First-principles data

Crystal  System  Functional  Remark  Mean ICOHP prior to modification of the retained back-bonds to Ni and Si neighbours, for surface Si later bound to 1 newly introduced F [eV]  Mean ICOHP of the retained back-bonds between surface Si bound to 1 newly introduced F and its Ni and Si neighbours, following modification [eV]
fluorine-modified NiSi(010) (initially bare, 10.6 adsorbed F/nm², Pnma indexing with b as the smallest lattice constant)  1.13 nm² cell  r²SCAN+rVV10  a rebuilt layer, which a real surface needn't reach; from a provisional projection; the starting surface has a lower form  -2.10  -2.44